| Crystal | System | Theory | Remark | Result |
|---|---|---|---|---|
| Sr2PbO4-type Cd2O4Sn | substitutional Cu impurity at the Cd site (CuCd), 1 of 8 replaced | DFT-PBE | - | net spin moment of the cell 0.942 μB; largest spin moment on one atom 0.540 μB |
| zinc-blende SZn (110) | 5.7 Å thick film | DFT-PBE | doubtful: it includes the strain energy of another functional's geometry | surface energy 0.44 J/m2 |